Simulation summary

## RuIn3 [P42/mnm]
DFT (r2SCAN) results
compression modulus: 94 GPa

## Ni8Ge [I4/mmm]
r2SCAN+rVV10 results
volume: 10.7 A^3/atom

## alpha-PbO
hybrid DFT (HSE06) results
calculated band gap: 1.89 eV
experiment: band gap = 1.92 eV (α-PbO litharge, tetragonal)

## NaY2F7 [R-3m]
DFT (r2SCAN) results
total magnetic moment per atom: 0.00 μB/atom

## Ta3Al2N [P4132]
DFT (r2SCAN) results
ρ_calc: 11.81 g/cm3
formation energy with respect to competing phases: 2 meV per atom
atomization energy per atom: 6.70 eV atom⁻¹
DOS at the Fermi level: 0.26 per eV per atom

## InCr4Se8 [F-43m]
DFT (r2SCAN) results
total magnetic moment per atom: 0.85 μB/atom

## ScMo2 [Fd-3m]
DFT (r2SCAN) results
room-temperature resistivity: 23.2 μΩ cm

## AgGa5S8 [P-42m]
hybrid DFT (HSE06) results
remark: without LO-TO splitting
highest Γ-point phonon frequency: 397 cm⁻¹

## Ca4SbBr5 [Cmmm]
r2SCAN+rVV10 results
ρ_calc: 3.50 g/cm3
formation energy with respect to competing phases: 33 meV per atom
atomization energy per atom: 3.92 eV atom⁻¹

## ZnMnTe2 [P-4m2]
r2SCAN+rVV10 results
ρ_calc: 5.30 g/cm3
formation energy with respect to competing phases: 21 meV per atom
atomization energy per atom: 3.07 eV atom⁻¹

## La2Cd6Sn3 [P-62m], (20-21) surface
DFT (r2SCAN) results
specific surface energy: 0.76 J m-2

## Ca3Al2O6 [R-3m]
r2SCAN+rVV10 with independent particles and HSE06's gap, at 589 nm results
double refraction at 589 nm (if that is longer than the direct-gap wavelength): 0.021
refractive index at 589 nm (for photon energies below the direct gap): 1.74

## SrZnAsF [P4/nmm]
r2SCAN+rVV10 results
volume: 18.8 A^3/atom

## Li2PdH2 [I4/mmm]
phonons alone in r2SCAN, at 300 K results
conduction-electron mean free path at room temperature calculated with r2SCAN plus any correction for spin-orbit interaction: 38.5 nm
phonon-limited electrical resistivity at room temperature (r2SCAN, including any spin-orbit correction): 10.73 μΩ cm

## CuCdAlTe3 [Cc], (22-1) surface plane
DFT (r2SCAN) results
specific surface energy: 0.40 J m-2

## LaAu3In4 [P4/mmm]
r2SCAN+rVV10 results
shear modulus of elasticity: 25 GPa
E: 69 GPa